DFT results

Crystal & System & Method & Remark & Result \\
\hline
wurtzite Al$_{0.75}$Sc$_{0.25}$N with 2.08% B on the cation sublattice & stress-free, one quasi-random Al35Sc12BN48 cell & HSE06 on r2SCAN+rVV10 geometries & this method missed its lab check & calculated band gap (counting any defect levels) 4.7 eV \\
low-density amorphous InGaZnO$_4$ (5.24 g/cm³) & Zn atom (bonded to 4 O; 3.91 Å from the defect) at interstitial H (charge -1; as H on metal; nearest metals Zn at 1.7 Å, Zn at 1.8 Å, Ga at 3.3 Å, In at 3.5 Å and In at 3.6 Å) & HSE06 on r2SCAN geometries & such values missed their lab check; a learned potential made the glass; usually not the lowest form at this charge; includes a lasting rearrangement of the glass & quadrupole coupling C_Q of ⁶⁷Zn -32.9 MHz \\
bare RuAl(110) & surface Al atom (bonded to 6 Ru and 4 Al, and to Cl of the adsorbate; 0.1 Å below the adsorbate-free surface's top heavy atom) beside reacted TaCl5 (split into Cl4Ta (on Al and Ru) and Cl (on Al and Ru)), coverage 1.00 per nm² & PBEsol ΔSCF on r2SCAN+rVV10 geometries & its lab check passed, but had no case like this; other products may be lower & core-level Al 2p3/2 binding-energy shift (relative to the substrate's own line) 0.73 eV \\
(0001) surface of ruthenium with all fcc hollow sites occupied by hydrogen atoms & HfCl4 adsorbed, 1.01 nm² cell & r2SCAN+rVV10 & - & shortest distance from the molecule's Cl to the surface's Ru 3.91 Å; net Bader charge of the adsorbed molecule -0.02 e \\
amorphous HfO2 with 6.7 OH per nm² & reaction C3H9OSi* + H2O → C3H10OSi + OH* at a full inhibitor layer of methoxytrimethylsilane (bound by SiMe3(OMe) + H* → SiC3H9* + CH4O; 2.5 per nm²), 1.19 nm² cell, gas at 10 Pa & transition-state theory on optB88-vdW//r2SCAN+rVV10 & r2SCAN+rVV10 missed its lab check on layers' densities and losses; one patch of a glass that a learned potential made & log10 of the net rate per site in s⁻¹, ignoring competing reactions (150 °C) -0.8; log10 of the net rate per site in s⁻¹, ignoring competing reactions (250 °C) -0.5; log10 of the net rate per site in s⁻¹, ignoring competing reactions (350 °C) -0.4; log10 of the net rate per site in s⁻¹, ignoring competing reactions (450 °C) -0.3 \\
Mo(110), with half a layer of O in threefold hollows (2×1) & surface Mo atom (bonded to O and 10 Mo, and to S of the adsorbate; 1.0 Å below the adsorbate-free surface's top heavy atom) beside intact adsorbed BuSH, coverage 0.89 per nm² & r2SCAN ΔSCF on r2SCAN+rVV10 geometries & its lab check passed, but had no case like this; at best metastable, as a reacted form is lower & core-level Mo 3d5/2 binding energy (from the Fermi level, calibrated to one measured line) 228.08 eV; core-level Mo 3d5/2 binding-energy shift (relative to the substrate's own line) 0.19 eV; initial-state part of the Mo 3d5/2 shift (relative to the substrate's own line) 0.34 eV; final-state (screening) part of the Mo 3d5/2 shift (relative to the substrate's own line) -0.15 eV \\
the gas-phase reaction IrCp(CO)(OH2) → IrCp(CO) + H2O & - & a collision-limit estimate on r2SCAN-D4//PBE0-D3(BJ) & not checked against measurements; a ground state's spin is unsure & log10 of an upper bound on the high-pressure rate constant in s⁻¹ (200 °C) 10.1; log10 of an upper bound on the high-pressure rate constant in s⁻¹ (300 °C) 11.4; log10 of an upper bound on the high-pressure rate constant in s⁻¹ (400 °C) 12.3 \\
methylated amorphous SiO$_2$ with 2.8 × 10¹⁴ Si-CH$_3$/cm² and 1.4 × 10¹⁴ OH/cm² (SiOCH model) & reaction O-H* + HfCp(OMe)3 → O-Hf(C5H5)(OMe)2* + MeOH (HfCp(OMe)3 = (cyclopentadienyl)trimethoxohafnium), 1.45 nm² cell, gas at 10 Pa & transition-state theory on r2SCAN+rVV10 & this method missed its lab check on sticking probabilities; one patch of a glass that a learned potential made; the slab may have a lower form & log10 of the net rate per site in s⁻¹, ignoring competing reactions (150 °C) 4.1; log10 of the net rate per site in s⁻¹, ignoring competing reactions (250 °C) 3.4; log10 of the net rate per site in s⁻¹, ignoring competing reactions (350 °C) 2.2; log10 of the net rate per site in s⁻¹, ignoring competing reactions (450 °C) 1.3 \\
gas-phase cleavage of the parent ion SiClBr$_2$I⁺ into the fragment ion SiBr$_2$I⁺ and atomic Cl & - & ωB97M-V//ωB97X-D3(BJ) & not checked against measurements & dissociation energy at 0 K 2.19 eV \\
Al$_{0.25}$Ga$_{0.75}$N/GaN(0001) with the Al$_{0.25}$Ga$_{0.75}$N coherently strained to the substrate & Ga atom (bonded to 4 N at 1.89 to 2.32 Å and 1 H at 1.94 Å; bonded to the added H; 6.0 Å into the Al0.25Ga0.75N from the interface at the Ga face (0001) of GaN) at interstitial H (charge +1; 4.9 Å into the Al0.25Ga0.75N from the interface at the N face (000-1) of GaN) in a stack & PBEsol ΔSCF on HSE06 geometries & atoms' shifts narrowly missed their lab check; one small model of the interface; the alloy is an ordered stand-in; includes this model's interface dipole & core-level Ga 2p binding-energy shift (relative to the mean line inside the GaN without the defect) 1.11 eV; initial-state part of the Ga 2p shift (relative to the mean line inside the GaN without the defect) 1.22 eV; final-state (screening) part of the Ga 2p shift (relative to the mean line inside the GaN without the defect) -0.11 eV \\
a-InGaZnO (In:Ga:Zn = 4:2:3) & O atom (bonded to 1 In, 2 Ga and 1 Zn at 1.86 to 2.17 Å), defect-free, quenched sample 1 & DFT-r2SCAN & such values missed their lab check; a learned potential made the glass & quadrupole coupling C_Q of ¹⁷O 2.96 MHz; field-gradient asymmetry η 0.84 \\
the gas-phase dissociative electron attachment e⁻ + C5Me5 → C9H12⁻ (SMILES CC1=C(C)C(C)=C(C)[C]1) + CH3 & parent molecule: pentamethylcyclopentadienyl radical & PBE0-D3(BJ)//ωB97X-D3(BJ) & not checked against measurements & thermochemical threshold energy at 0 K 3.17 eV \\